{"formula": "Cs₂Fe₂HfO₁₁P₂", "sg": "R32", "xc": "r2SCAN+U", "net magnetic moment μ [μ_B/atom]": 0.00}